BEEF-vdW gives the (110) face of PtGe2 (No. 58) (thickness t = 16.9 Å) (remark: doubtful: it includes the strain energy of another functional's geometry) a surface energy σ of 0.81 J m-2. DFT (PBEsol) gives the (110) face of GaO (No. 44) (thickness t = 11.5 Å) a surface energy σ of 1.93 J m-2.